Computed values

Formula, Symmetry, Case, Theory, Remark, Result
MnAl12, Im-3, -, r²SCAN, -, calculated energy band gap 0.00 eV
MgCdS2, R3m, -, GGA-PBEsol, -, cell volume per atom 23.6 Å3/atom
Fe3Co2Pt, P4/mmm, -, GGA-PBE, -, lowest zone-centre optic mode frequency (negative when imaginary) 77.16 cm^-1
Ta2O5, -, "thin film exposing the (010) face, about 13 Å thick, with selenium in place of the outermost oxygen", GGA-PBE, -, mean NN distance 2.113 Å; thickness between the outermost atoms 13.81 Å; nearest-neighbor distance between a substituted site and the rest of the film 2.576 Å
MgCdZn4O6, P3m1, -, GGA-PBE, -, lattice parameter a 3.324 Å; c-axis length 16.28 Å
ScNbSe2Te2, Pmn21, -, optB88-vdW, -, heat of formation -0.91 eV atom⁻¹
MnBiSe2I, C2/m, -, LDA, -, heat of formation -0.45 eV atom⁻¹
(11-20)-oriented TiMoNH surface, R3m, slab thickness = 7.4 Å, LDA, doubtful: it includes the strain energy of another functional's geometry, specific surface energy 2.85 J/m^2
brucite-type H2NiO2, -, "ultrathin sheet, 2 layers thick", r2SCAN+rVV10, -, E_vac − E_VBM 2.83 eV
SrAg2AlSb, I4mm, -, PET-OMat-S (machine-learned potential), -, cell volume per atom 24.3 Å3/atom
ordered Hf0.5Zr0.5N, P-3m1, "V_Hf^0 (site 2 of 2), 36-atom supercell", GGA-PBE, -, DOS near E_F (about ±0.4 eV) 0.272 states/eV per atom
YScInN3, Imm2, "(010) surface, 9.4 Å film", GGA-PBEsol, -, EA 2.74 eV